Simulation summary

1. Ti2MoCN2 in Imm2: PBEsol energy of formation -1.22 eV per atom
2. GeBiSbTe4 in R3m: LDA energy of formation -0.15 eV per atom
3. TaMoSe<sub>3</sub>Te in P3m1, #156: PBE (remark: doubtful: it includes the strain energy of another functional's geometry) energy of formation -0.59 eV per atom
4. ordered Hf<sub>0.5</sub>Ti<sub>0.5</sub>C in P4/mmm, #123: PBE energy of formation -0.89 eV per atom